SrAg2Zn (space group Cmcm) by r²SCAN -> mean Bader atomic volume of strontium 20.6 Å^3, mean Bader atomic volume of silver 27.4 Å^3, mean Bader atomic volume of zinc 19.3 Å^3
MnTa4S8 (space group P63/mmc) by r²SCAN -> mean Bader atomic volume of manganese 11.0 Å^3, mean Bader atomic volume of tantalum 13.0 Å^3, mean Bader atomic volume of sulfur 22.5 Å^3
Ag2Au6Ga (space group Immm) by r²SCAN -> mean Bader atomic volume of silver 18.3 Å^3, mean Bader atomic volume of gold 21.4 Å^3, mean Bader atomic volume of gallium 11.9 Å^3
SrMn2CrF8 (space group Cmmm) by r2SCAN+U -> mean Bader atomic volume of strontium 17.1 Å^3, mean Bader atomic volume of manganese 10.6 Å^3, mean Bader atomic volume of chromium 10.5 Å^3, mean Bader atomic volume of fluorine 15.9 Å^3
KHoP4O12 (space group C2/c) by r²SCAN -> mean Bader atomic volume of potassium 20.5 Å^3, mean Bader atomic volume of holmium 12.5 Å^3, mean Bader atomic volume of phosphorus 2.8 Å^3, mean Bader atomic volume of oxygen 15.7 Å^3
ZrTi2Bi (space group Cmcm) by r²SCAN -> mean Bader atomic volume of zirconium 18.6 Å^3, mean Bader atomic volume of titanium 16.2 Å^3, mean Bader atomic volume of bismuth 32.5 Å^3
Ca3Co4Ge4 (space group I-43m) by r²SCAN -> mean Bader atomic volume of calcium 13.7 Å^3, mean Bader atomic volume of cobalt 14.7 Å^3, mean Bader atomic volume of germanium 23.1 Å^3
Y2TeS2 (space group P-3m1) by r2SCAN+rVV10 -> mean Bader atomic volume of yttrium 15.4 Å^3, mean Bader atomic volume of tellurium 43.1 Å^3, mean Bader atomic volume of sulfur 28.8 Å^3
C28H18Cl6Cu2N2O16 (space group P-1) by r2SCAN+rVV10 -> mean Bader atomic volume of nitrogen 12.8 Å^3, mean Bader atomic volume of hydrogen 3.4 Å^3, mean Bader atomic volume of copper 10.6 Å^3, mean Bader atomic volume of carbon 8.4 Å^3, mean Bader atomic volume of oxygen 16.0 Å^3, mean Bader atomic volume of chlorine 28.7 Å^3
K2CaCdAs2 (space group P-4m2) by r2SCAN+rVV10 -> mean Bader atomic volume of potassium 23.9 Å^3, mean Bader atomic volume of calcium 14.3 Å^3, mean Bader atomic volume of cadmium 24.7 Å^3, mean Bader atomic volume of arsenic 43.8 Å^3
Rb2AgScI6 (space group Fm-3m) by r2SCAN+rVV10 -> mean Bader atomic volume of rubidium 33.3 Å^3, mean Bader atomic volume of silver 19.7 Å^3, mean Bader atomic volume of scandium 11.3 Å^3, mean Bader atomic volume of iodine 50.1 Å^3
Pt7Ga3 (space group C2/m) by r²SCAN -> mean Bader atomic volume of platinum 17.1 Å^3, mean Bader atomic volume of gallium 9.9 Å^3
Y2IrSi (space group Amm2) by r²SCAN -> mean Bader atomic volume of yttrium 16.1 Å^3, mean Bader atomic volume of iridium 31.4 Å^3, mean Bader atomic volume of silicon 24.3 Å^3
Mg2Pd3Zn3 (space group Pmmm) by r²SCAN -> mean Bader atomic volume of magnesium 5.3 Å^3, mean Bader atomic volume of palladium 21.1 Å^3, mean Bader atomic volume of zinc 15.0 Å^3
C16H30Al2N2O2 (space group P-1) by r2SCAN+rVV10 -> mean Bader atomic volume of nitrogen 13.6 Å^3, mean Bader atomic volume of hydrogen 6.6 Å^3, mean Bader atomic volume of aluminum 4.5 Å^3, mean Bader atomic volume of carbon 10.8 Å^3, mean Bader atomic volume of oxygen 16.7 Å^3
BaMg5In7 (space group Imm2) by r²SCAN -> mean Bader atomic volume of barium 28.9 Å^3, mean Bader atomic volume of magnesium 8.8 Å^3, mean Bader atomic volume of indium 36.7 Å^3
SrCoIn4 (space group Cmcm) by r²SCAN -> mean Bader atomic volume of strontium 19.8 Å^3, mean Bader atomic volume of cobalt 17.4 Å^3, mean Bader atomic volume of indium 26.7 Å^3
C12H12CrO6 (space group R3) by r2SCAN+rVV10 -> mean Bader atomic volume of chromium 9.1 Å^3, mean Bader atomic volume of hydrogen 5.0 Å^3, mean Bader atomic volume of carbon 9.6 Å^3, mean Bader atomic volume of oxygen 18.1 Å^3
Rb2CuAuS2 (space group C2/m) by r2SCAN+rVV10 -> mean Bader atomic volume of rubidium 29.8 Å^3, mean Bader atomic volume of copper 18.4 Å^3, mean Bader atomic volume of gold 29.2 Å^3, mean Bader atomic volume of sulfur 36.8 Å^3
AgRh2Se4 (space group Fd-3m) by r²SCAN -> mean Bader atomic volume of silver 23.0 Å^3, mean Bader atomic volume of rhodium 15.8 Å^3, mean Bader atomic volume of selenium 23.4 Å^3
VMoNi (space group P4/nmm) by r²SCAN -> mean Bader atomic volume of vanadium 10.1 Å^3, mean Bader atomic volume of molybdenum 16.2 Å^3, mean Bader atomic volume of nickel 13.0 Å^3
TaMnIr2 (space group I4/mmm) by r²SCAN -> mean Bader atomic volume of tantalum 12.1 Å^3, mean Bader atomic volume of manganese 10.0 Å^3, mean Bader atomic volume of iridium 19.1 Å^3
BaAg2HfS4 (space group I222) by r2SCAN+rVV10 -> mean Bader atomic volume of silver 21.0 Å^3, mean Bader atomic volume of barium 26.9 Å^3, mean Bader atomic volume of hafnium 14.2 Å^3, mean Bader atomic volume of sulfur 28.5 Å^3
ZnCoGe2O6 (space group P-1) by r2SCAN+U -> mean Bader atomic volume of zinc 9.1 Å^3, mean Bader atomic volume of cobalt 9.0 Å^3, mean Bader atomic volume of germanium 7.8 Å^3, mean Bader atomic volume of oxygen 13.0 Å^3
Ba4Zn3Si (space group Pmm2) by r²SCAN -> mean Bader atomic volume of barium 34.3 Å^3, mean Bader atomic volume of zinc 32.1 Å^3, mean Bader atomic volume of silicon 37.1 Å^3
CsPr2Ag3Te5 (space group Cmcm) by r2SCAN+rVV10 -> mean Bader atomic volume of cesium 37.0 Å^3, mean Bader atomic volume of silver 23.3 Å^3, mean Bader atomic volume of praseodymium 21.8 Å^3, mean Bader atomic volume of tellurium 40.8 Å^3
NaCrTi2O6 (space group C2/c) by r2SCAN+U -> mean Bader atomic volume of sodium 8.9 Å^3, mean Bader atomic volume of chromium 7.9 Å^3, mean Bader atomic volume of titanium 7.7 Å^3, mean Bader atomic volume of oxygen 15.2 Å^3
Rb3KMg2Sn2 (space group Pm) by r²SCAN -> mean Bader atomic volume of rubidium 34.9 Å^3, mean Bader atomic volume of potassium 28.1 Å^3, mean Bader atomic volume of magnesium 20.8 Å^3, mean Bader atomic volume of tin 82.1 Å^3
Y6MgSe8 (space group Fm-3m) by r2SCAN+rVV10 -> mean Bader atomic volume of yttrium 15.7 Å^3, mean Bader atomic volume of magnesium 6.2 Å^3, mean Bader atomic volume of selenium 33.8 Å^3
ZnCrP2O7 (space group P-1) by r2SCAN+U -> mean Bader atomic volume of zinc 10.4 Å^3, mean Bader atomic volume of chromium 11.5 Å^3, mean Bader atomic volume of phosphorus 2.8 Å^3, mean Bader atomic volume of oxygen 14.4 Å^3
GdNi2As2 (space group I4/mmm) by r²SCAN -> mean Bader atomic volume of gadolinium 17.1 Å^3, mean Bader atomic volume of nickel 12.6 Å^3, mean Bader atomic volume of arsenic 19.0 Å^3
Mg4Pt2In3 (space group C2/m) by r²SCAN -> mean Bader atomic volume of magnesium 6.7 Å^3, mean Bader atomic volume of platinum 33.9 Å^3, mean Bader atomic volume of indium 28.6 Å^3